Calculated properties

Within r²SCAN, sodium barium neptunium oxide (NaBa₃NpO₆) in R-3c, #167 is found to have a J_s of 0.12 T. Within r²SCAN, lanthanum scandium palladium germanide (LaScPd₂Ge₂) in P-3m1, #164 is found to have a Ge-site V_zz of 7.67 ×10²¹ V/m², an EFG asymmetry parameter η at the Ge site of 0.00, a Ge quadrupolar coupling magnitude of 36.3 MHz and a highest Ge NQR frequency of 6.06 MHz. Within r²SCAN, intermetallic Nb₃Pd₂ in I4/mmm, #139 is found to have an Im ε_inter at ħω = 0.5 eV of 57, an Im ε_inter at ħω = 0.75 eV of 55, an Im ε_inter at ħω = 1 eV of 51, an Im ε_inter at ħω = 1.25 eV of 42, an Im ε_inter at ħω = 1.5 eV of 44 and an Im ε_inter at ħω = 2 eV of 25. BaRh₆SiSb₃ in P-6m2, #187 was studied in r²SCAN, where its Re ε_r at 633 nm wavelength equals 4.0 and its imaginary relative permittivity (2nk) at 633 nm equals 21.